Calculated properties

Au2Cu2InSn3 [P3m1, trigonal] by MACE-MPA-0 (machine-learned potential) (remark: doubtful: the cell and its end members may not have kept one structure) => energy of mixing from AuCuSn2 and AuCuIn2 in the P-3m1 structure -0.676 meV/atom
Au2Cu2In3Sn [P3m1, trigonal] by revPBE+D3(BJ) (remark: doubtful: it includes the strain energy of another functional's geometry) => energy of mixing from AuCuSn2 and AuCuIn2 in the P-3m1 structure -5.585 meV/atom